Formula  Case  Functional  Remark  Chemical shift of the O K absorption edge onset vs. the same atom with the defect absent [eV]  O K-edge XAS centroid shift vs. the same atom in the defect-free structure [eV]
InGaZnO$_4$ in the amorphous state  O atom (neighbours Ga at 1.88 Å (which has 4 O), Zn at 2.02 Å (3 O), Zn at 2.06 Å (5 O), In at 2.34 Å (3 O); 2.62 Å from the defect) at an O vacancy (charge 0; the missing O was bonded to 1 In, 1 Ga and 1 Zn; nearest metals In at 1.6 Å, Ga at 1.6 Å, Zn at 2.7 Å, Zn at 3.1 Å and Ga at 3.4 Å)  r²SCAN with half a core hole  such values missed their lab check; a learned potential made the glass  0.28  -0.30